{"compound": "LaIrPtGa2", "space_group": "P4/nmm", "method": "DFT-r2SCAN", "imaginary part of the dielectric constant due to interband transitions at 3 eV": 11, "imaginary part of the dielectric constant due to interband transitions at 5 eV": 7.4}
{"compound": "Hf8C4N3", "space_group": "C2/m", "method": "DFT-r2SCAN", "imaginary part of the dielectric constant due to interband transitions at 3 eV": 7.4, "imaginary part of the dielectric constant due to interband transitions at 5 eV": 7.0}
{"compound": "MgNiAu2", "space_group": "P4/mmm", "method": "DFT-r2SCAN", "imaginary part of the dielectric constant due to interband transitions at 3 eV": 13, "imaginary part of the dielectric constant due to interband transitions at 5 eV": 5.0}
{"compound": "HfIrPtCu", "space_group": "Pmmm", "method": "DFT-r2SCAN", "imaginary part of the dielectric constant due to interband transitions at 0.5 eV": 9.5, "imaginary part of the dielectric constant due to interband transitions at 0.75 eV": 14, "imaginary part of the dielectric constant due to interband transitions at 1 eV": 16, "imaginary part of the dielectric constant due to interband transitions at 1.25 eV": 18, "imaginary part of the dielectric constant due to interband transitions at 1.5 eV": 27, "imaginary part of the dielectric constant due to interband transitions at 2 eV": 35}